First-principles data

Q: What does r²SCAN give for a stack of monoclinic HfO2(010) between TiN(001) electrodes with 3.7 more O per nm² (interface 2) (remark: one small model of the interface)?
A: The Ti–O bond density at the electrode/oxide interface is 11.2 per nm² and the ⟨d(Ti-O)⟩ for bonds from the electrode to the oxide is 1.94 angstrom.